First-principles data

With PBEsol, we obtain for fluorite-type SnO2 an energy relative to the Cc structure of -208.0 meV/atom.